Calculated properties

In experiments on FeSi (phase not stated), the saturation moment per atom is 0.1 μB (5 K, disordered alloy, per Fe atom, magnetisation measurements). vdW-DF3-opt2 predicts that epsilon-iron monosilicide (#198) has a magnetic moment of 0.0 μB per atom.
RPBE gives orthorhombic CuHo2BaO5 (Pnma) (remark: in its own antiferromagnetic order; 4f moments left out) a magnetic moment of 0.0 μB per atom.
DFT-LDA gives PdCrO2 (R-3m) (remark: in its own antiferromagnetic order) a magnetic moment of 0.0 μB per atom.
optB86b-vdW predicts that Td-tungsten ditelluride has a magnetic moment of 0.0 μB per atom.
vdW-DF-cx gives AlB2-type chromium diboride (remark: in its own antiferromagnetic order) a magnetic moment of 0.0 μB per atom.
DFT (PBEsol) gives monoclinic Ca$_{4}$GdO(BO$_{3}$)$_{3}$ (gadolinium calcium oxyborate) (#8) (remark: in its own antiferromagnetic order) a magnetic moment of 0.0 μB per atom.
Measurements on CrO2 (P42/mnm) find a saturation moment per atom of 0.69 μB (rutile). r2SCANh predicts that rutile chromium dioxide (#136) has a magnetic moment of 0.7 μB per atom.
revPBE gives monoclinic YbKSiS$_{4}$ (#4) (remark: in its own antiferromagnetic order) a magnetic moment of 0.0 μB per atom.